Simulation summary

r²SCAN run on La2PdPtAl2 (Pmc21) finished: main component Vzz of the EFG tensor at Pt = 39.1 ×10²¹ V/m², asymmetry parameter of the electric field gradient at Pt = 0.12
r²SCAN run on Hf3Au2In3 (P-62m) finished: unsigned quadrupole coupling constant (QCC) of Au = 23.7 MHz, maximum gold nuclear quadrupole resonance (NQR) frequency = 11.9 MHz
r²SCAN run on orthorhombic Sc₃IrSi₃ (scandium iridium silicide) (Pnma, #62), Ir-193 Mossbauer data finished: quadrupole splitting (QS) at the Ir site = 0.91 mm/s, main component Vzz of the EFG tensor at Ir = 5.59 ×10²¹ V/m², asymmetry parameter of the electric field gradient at Ir = 0.60
r2SCAN with HSE06 band edges run on cubic Ba₂TmNbO₆ (barium thulium niobium oxide) (Fm-3m, #225), point defect La_{Ba}, in the growth that favours it most (remark: further charges may be stable) finished: formation energy at the VBM for charge state +1 = -3.23 eV, formation energy at the VBM for charge state 0 = 0.88 eV
r²SCAN run on monoclinic Ti₆IrPt₅ intermetallic (C2/m, #12) finished: main component Vzz of the EFG tensor at Ir = 5.44 ×10²¹ V/m², asymmetry parameter of the electric field gradient at Ir = 0.31, unsigned quadrupole coupling constant (QCC) of Ir = 107 MHz, maximum iridium nuclear quadrupole resonance (NQR) frequency = 54.5 MHz
HSE06 + SOC run on rhombohedral HgCdTeS (R3m, #160), valence-band holes finished: thermopower at 900 K for a doping level of 1e+18 cm⁻³ = -17 μV/K, thermopower at 900 K for a doping level of 1e+19 cm⁻³ = 70 μV/K, thermopower at 900 K for a doping level of 1e+20 cm⁻³ = 142 μV/K
r2SCAN+rVV10 run on tetragonal Rb₂HgSnTe₄ (rubidium mercury tin telluride) (I-42m, #121) finished: rms atomic displacement of rubidium per Cartesian direction at 298 K = 0.154 Å, rms atomic displacement of mercury per Cartesian direction at 298 K = 0.175 Å, rms atomic displacement of tin per Cartesian direction at 298 K = 0.127 Å, rms atomic displacement of tellurium per Cartesian direction at 298 K = 0.134 Å
r2SCAN+rVV10 run on P4₁2₁2 Ti₅Si₄(001)/P6₃/mmc AuSn(10-11) interface (remark: the work of separation and contact potential missed their lab checks) finished: Φ(Ti₅Si₄) − Φ(AuSn) = -0.77 eV
r²SCAN run on tetragonal LaIr₂Zn₂B (lanthanum iridium zinc boride) (P4/mmm, #123) finished: unsigned quadrupole coupling constant (QCC) of Ir = 367 MHz, maximum iridium nuclear quadrupole resonance (NQR) frequency = 192 MHz
r2SCAN+rVV10 with HSE06 band edges run on WTeSe/BiTeCl vdW heterojunction (remark: unreliable, as it has next to no gap) finished: conduction band discontinuity ΔEc (positive if higher in WTeSe) = 1.876 eV
r²SCAN run on tetragonal NaHg₆Tl intermetallic (P4/mmm, #123) finished: main component Vzz of the EFG tensor at Tl = -1.22 ×10²¹ V/m²
r2SCAN+rVV10 run on BaYGa (Cmcm) finished: DOS at the Fermi level = 0.57 per eV per atom, band value of the electronic specific heat coefficient = 4.02 mJ/(mol K²)
r2SCAN+rVV10 with HSE06 band edges run on orthorhombic Ba₂YGaTe₅ (barium yttrium gallium telluride) (Cmc2₁, #36), point defect V_{Y} finished: (+/2-) defect level above the top of the valence band = 0.73 eV, (+/2-) defect level below the bottom of the conduction band = 0.35 eV, (2-/3-) defect level above the top of the valence band = 0.84 eV, (2-/3-) defect level below the bottom of the conduction band = 0.24 eV
r2SCAN + SOC run on orthorhombic AgCrF₄ (silver chromium fluoride) (Pmna, #53) finished: orbital moment μL of Cr for b-axis magnetisation = -0.027 Bohr magnetons, μ_orb of Cr (spins ∥ a) = -0.026 Bohr magnetons
DD-RSH-CAM run on tetragonal Mg₂NF (I4₁/amd, #141), vanadium on the Mg site finished: (0/-) defect level below the bottom of the conduction band = 0.31 eV
r2SCAN+U run on monoclinic Y₂CoFeO₆ (yttrium cobalt iron oxide) (C2/m, #12) finished: main component Vzz of the EFG tensor at Y = -8.86 ×10²¹ V/m², asymmetry parameter of the electric field gradient at Y = 0.59, main component Vzz of the EFG tensor at Co = 3.25 ×10²¹ V/m², asymmetry parameter of the electric field gradient at Co = 0.74, unsigned quadrupole coupling constant (QCC) of Co = 33.0 MHz, maximum cobalt nuclear quadrupole resonance (NQR) frequency = 6.66 MHz